Simulation summary

r2SCAN+rVV10 run on I-for-H exchanged 4H-SiC(0001̄) (3.1 per nm²) starting from one H on every top C, 0.98 nm² supercell (remark: on the hexagonally stacked one of this polytype's two terraces) finished: number of severed backbonds in the slab cell = 0
one-shot HSE06 on r2SCAN+rVV10 orbitals and geometries run on unsupported 6-cation-layer Hf₀.₅Zr₀.₅O₂ (1̄11) slab cleaved from the monoclinic P21/c phase, alternate Hf and Zr planes, no passivation, 2 Ga for Hf and 1 V_O per 44 Å² of cell area, dopants in the innermost layers (remark: not checked against measurements; the k-mesh can miss a band edge) finished: ionisation potential referenced to the higher of the two faces' vacuum levels = 7.67 eV, ionization energy of the surface with the lower vacuum level = 7.55 eV, higher-vacuum-level-side electron affinity = 2.65 eV, electron affinity χ at the face with the lower vacuum level = 2.53 eV, calculated bandgap energy (counting any surface states) = 5.0 eV
r2SCAN run on Ti substituting for Zr in amorphous ZrB₂, mean across local environments, one per site (remark: not checked against measurements; a learned potential made the glass; sites were chosen for an easy hop of the host's atom) finished: impurity–vacancy binding energy with a neighboring V_Zr (positive values mean attraction) = -0.11 eV, migration energy for exchange with a neighbouring Zr vacancy = 1.33 eV, Ea(vacancy hop) − Ea(Zr self-hop), from barrier difference minus vacancy binding = 0.14 eV
r2SCAN molecular dynamics run on α-quartz SiO₂(0001) (9.7 geminal silanols per nm²) with 6.3 OH per nm² replaced by F, one impact of a neutral 25 eV Ar atom, incident along the normal, aimed at a point 0.1 Å from the highest Si atom, on a line that passes 1.10 Å from F 0.1 Å above the top and 1.50 Å from O 0.4 Å below the top, slab at 0 K, depths below the host's highest atom, negative above it (remark: one trajectory, not a mean) finished: distance from the impinging particle to its closest neighbor after 81.1 fs of simulation time = 2.20 Å, distance from the impinging particle to its closest neighbor after 108.1 fs of simulation time = 2.73 Å, distance from the impinging particle to its closest neighbor after 135 fs of simulation time = 2.99 Å, distance from the impinging particle to its closest neighbor after 160.3 fs of simulation time = 3.22 Å, distance from the impinging particle to its closest neighbor after 186.3 fs of simulation time = 3.39 Å
HSE06 ΔSCF on r2SCAN+rVV10 geometries run on diamond(100)-2×1, clean, symmetric-dimer model, surface C atom (bonded to 3 C, and to C of the adsorbate; 0.1 Å above the adsorbate-free surface's top heavy atom) beside reacted Hf(NMe2)4 (split into C8H23HfN4 (on C) and H (on C)), surface coverage 0.99 nm⁻² (remark: its lab check passed, but had no case like this; other products may be lower) finished: EB(C 1s) (adsorbate-free surface E_vac = 0, calibrated to one experimental line) = 290.83 eV, XPS chemical shift of C 1s from the substrate component = -0.17 eV
r2SCAN ΔSCF on r2SCAN+rVV10 geometries run on pristine ruthenium (0001) substrate, C atom (bonded to 3 C) of intact adsorbed Pt(MeCp)Me3, surface coverage 0.99 nm⁻² (remark: not checked against measurements; partly dissociated, with a bond stretched by over 18%; at best metastable, as a reacted form is lower) finished: core-level C 1s binding-energy shift (relative to C bonded to 3 C and Pt in gaseous Pt(MeCp)Me3, after adding the adsorbate-free surface's work function) = -1.40 eV, initial-state part of the C 1s shift (relative to C bonded to 3 C and Pt in gaseous Pt(MeCp)Me3, after adding the adsorbate-free surface's work function) = 0.67 eV, final-state (screening) part of the C 1s shift (relative to C bonded to 3 C and Pt in gaseous Pt(MeCp)Me3, after adding the adsorbate-free surface's work function) = -2.07 eV
r2SCAN run on a-InGaZnO₄ model prepared by cooling at 3 K/ps, O atom (bonded to 2 In, 1 Ga and 1 Zn; 3.78 Å from the defect) at an O vacancy (charge +2; the missing O was bonded to 2 In and 2 Zn; nearest metals Zn at 2.1 Å, In at 2.2 Å, In at 2.3 Å, Zn at 2.5 Å and Ga at 2.7 Å) (remark: not checked against measurements; a learned potential made the glass; includes a lasting rearrangement of the glass; without the cell's charged background, about 0.2 eV higher per unit of positive charge; with the core hole its sign may differ) finished: O 1s XPS binding energy shift (initial-state approximation) referenced to the mean of all O sites in the defect-free film = 0.39 eV, change in the atom's initial-state O 1s binding energy on introducing the defect = 0.22 eV
PBEsol on rescaled r2SCAN geometries run on Ta₅N₆ [P6₃/mcm], C at a vacancy trap on the N sublattice, 5 Ta and 1 N around the carbon atom (remark: not checked against measurements; the real crystal is probably full of vacancies, unlike this ideal one) finished: interstitial C–vacancy binding energy without zero-point correction (positive = attractive) = 5.44 eV, Eb(C–vacancy) for interstitial C (positive = bound, incl. r²SCAN ZPE) = 5.45 eV